the reaction SiH3N(CH3)2* → SiH2N(CH3)2* + H* on Si-terminated tetragonal WSi2(112) precovered with 6.4 Br per nm², 1.24 nm² cell
functional: harmonic transition-state theory on optB88-vdW//rev-vdW-DF2
remark: the same calculation in rev-vdW-DF2 missed its lab check on clean surfaces' barriers; the layer has a lower arrangement that the search missed; the surface itself rearranges; the layer rearranges into a higher form than its reference, and a lower one may exist; DFT didn't follow the whole path; may be too fast, as any rise to the separated fragments isn't counted
log10 of the reaction probability per collision from the gas (300 °C, if the layer doesn't block it): -12.4

gaseous V(NCO)4⁻, triplet, anion of: tetrakis(isocyanato)vanadium
functional: PBE0-D3(BJ)//ωB97X-D3(BJ)
remark: the singlet is spin-contaminated, so the true gap is probably about twice this
electronic energy of the singlet relative to the triplet: 0.52 eV

6-layer WS2 in AbA BcB AbA CaC BcB CaC stacking, site order: bottom to top, uppercase = anion
functional: optB86b-vdW
remark: not checked against measurements
lattice constant (fixed at the lone layer's): 3.168 Å
electrostatic potential step (vacuum above minus below): 58.0 mV
out-of-plane 2D polarization (positive upward): 0.514 pC/m

the reaction Al(C2H5)3Cl* → Al(C2H5)3* + Cl* on Al/Cu-terminated η2-CuAl(001) (axes b < c < a)
functional: harmonic transition-state theory on RPBE//rev-vdW-DF2
remark: only an estimate, as no saddle converged
log10 of the forward rate constant in s⁻¹ (200 °C): 3.8
log10 of the forward rate constant in s⁻¹ (300 °C): 5.5
log10 of the forward rate constant in s⁻¹ (400 °C): 6.6
log10 of the backward rate constant in s⁻¹ (300 °C, per site at unit coverages): 4.3

an O vacancy near the interface of orthorhombic HfO2(100) on amorphous SiO2, 5.0 Å into the amorphous SiO2 from interface 1, total charge 0, reaction: Si-Si + H2 → Si-H + H-Si
functional: r2SCAN + transition-state theory with a kT/h prefactor
remark: one path at one site in one model; may include a change elsewhere in the stack; not checked against measurements
log10 of the zero-point-corrected forward rate per second (at 125 °C): -13.4
log10 of the zero-point-corrected forward rate per second (at 400 °C): -2.4
log10 of the zero-point-corrected reverse rate per second (at 125 °C): -21.6
log10 of the zero-point-corrected reverse rate per second (at 400 °C): -7.3

reaction Ru(dmbd)(CO)3* → Ru(dmbd)(CO)2* + CO* on Al-terminated RuAl(100) precovered with 22.3 Ru per nm², 1.61 nm² cell, dmbd: 2,3-dimethylbutadiene
functional: rev-vdW-DF2
remark: this method missed its lab check on clean surfaces' barriers; an adsorbed state may be short-lived; it may split as it lands; the search may have missed a lower arrangement of the layer
activation barrier from the adsorbed reactant: 0.19 eV

H-covered diamond(111) at 1 monolayer (H : top C = 1:1), etch step (*C)3CH + H2O(g) + H2O(g) → (*C)3C(OH) + H2(g) + H2O(g) (H2O replacing H, with a second H2O as the proton's relay), cell area 0.88 nm²
functional: r2SCAN+rVV10
zero-point correction to the reaction energy (from the separated reactants to the separated products): -0.21 eV

RhAl (Pm-3m), Ga migration by the vacancy mechanism, on Rh's site, paired with a vacancy of Rh
functional: DFT (r2SCAN)
Bader charge of Ga (in the lowest state): -1.10 e
magnetic moment of Ga (in the lowest state): 0 μB
relaxation volume (in the lowest state): 0.4 Å³
shortest Ga-Al distance (in the lowest state): 2.61 Å
shortest Ga-Rh distance (in the lowest state): 2.88 Å

aqueous MoO2(OH)-OMoO2OH + Cl⁻ reaction (Mo–O cleavage, MoO3 cluster model), 3 additional explicit waters, etchant concentration 1 mol/L, via initial coordination of the entering group to the metal
functional: r2SCAN-D4/SMD//B3LYP-D4
remark: this method missed its lab check; the change with temperature is unreliable; the vibrations don't confirm a saddle; the metal has fewer neighbors than in many solids, so may react far more easily than its film; the metal may hold too few waters; ωB97M-V's barriers on metals are below measured ones; forms with a further bridge, which can be much lower, were left out
log10 of the Eyring rate per bond in s⁻¹ (80 °C, 1 mol/L of etchant): 8.5

the transition state for diffusion of F into the stepped Ir(211) surface, the most weakly bound atom of an adsorbed layer of 5.5 F atoms/nm² (4 per cell), with the others left on the surface, between its most stable site on the surface and that up to 2.15 Å deep
functional: rev-vdW-DF2
remark: the saddle leads to a state with a displaced host atom
height of F above the clean surface's top atoms: -1.57 Å
distance from F to the nearest Ir: 2.03 Å
distance from F to the nearest other F of the layer: 4.46 Å
Bader charge of F: -0.60 e

HZO (Pc), La–Ti complex (LaHf–TiHf), polar orthorhombic phase, Hf and Zr in alternate (001) planes, charge 0, spin 1/2, about C1 symmetry, nucleus: Zr with 7 O at 2.03 to 2.24 Å, 3.21 Å from the atom with the most spin
functional: DD-PBE0 on HSE06 geometries
remark: hardly checked against measurements for such a metal; a lower, rearranged state exists; the isotropic part is numerically unsure by about 3 MHz; the isotropic part lacks core polarization
isotropic ⁹¹Zr hyperfine coupling a: 3.17 MHz

polar orthorhombic (Pca21) Hf0.5Zr0.5O2 with Sr on 3.12% of the cation sites and compensating vacancies on 1.56% of the O sites, (001) film at +3% biaxial strain, one quasi-random Zr16Hf15SrO63 cell, lowest unconstrained path found for polarization reversal in 32 formula units
functional: DFT-PBEsol
remark: not checked against measurements; the path passes a structure below both polar states; its saddle is one of uniform reversal
switching barrier: 7.3 meV per formula unit

interstitial hydrogen close to the interface of o-Hf0.5Zr0.5O2(100) with amorphous SiO2, d = 1.8 Å from interface 1 into a-SiO2, bonding: 1 O (q = +1), 1 Si (q = -1)
functional: DFT (r2SCAN)
remark: one site in one model; a metastable level in HSE06; the H stays a proton, with its electrons on the stack's own atoms; the same calculation in HSE06 missed its lab check
transition level above valence band of orthorhombic Hf0.5Zr0.5O2 (+1/0): 4.25 eV
transition level above valence band of orthorhombic Hf0.5Zr0.5O2 (0/-1): 1.43 eV

S-decorated O vacancy near the interface of amorphous Al2O3 on amorphous InGaZn4O7, within non-crystalline Al2O3, 0.2 Å from interface no. 1
functional: hybrid DFT (HSE06)
remark: one site in one model; a nearby site is lower; a lower state of another sort isn't counted; a lower structure may be missing; the passivant doesn't stay bonded at the defect; includes a wider rearrangement of the stack; not checked against measurements
passivation reaction energy (negative if exothermic) exchanging atoms with orthorhombic S8 (Fermi level at mid-gap of amorphous InGaZn4O7): -0.22 eV
passivation reaction energy (negative if exothermic) from H2S, releasing H2 (Fermi level at mid-gap of amorphous InGaZn4O7): 0.21 eV

clean Si(001)-(2×1) surface, band of the bend of GeH bonded to Ge and two Si (2 modes per cell) at the reacting site after the step SiHCl3(g) → SiCl3* + H* (at the two atoms of one dimer (bare Ge and bare Ge)), 2.4 nm² surface cell
functional: r2SCAN+rVV10
remark: not checked against measurements; the product may have lower forms
infrared intensity (per cell, field normal to the surface): 0.3 km/mol

amorphous In-Ga-Zn oxide (In:Ga:Zn = 1:4:1), Ga atom (neighbours O at 1.86, 1.86, 1.86 and 1.87 Å; nearest metal Ga at 2.86 Å; 2.34 Å from the defect) at an O vacancy (charge +2; the missing O was bonded to 1 In and 3 Ga; nearest metals Ga at 2.1 Å, Ga at 2.2 Å, Ga at 2.3 Å, In at 2.5 Å and Ga at 3.1 Å)
functional: r2SCAN ΔSCF
remark: not checked against measurements; a learned potential made the glass; includes a lasting rearrangement of the glass; without the cell's charged background, about 0.2 eV higher per unit of positive charge
core-level Ga 2p binding-energy shift (relative to its element's mean in the defect-free film): 0.45 eV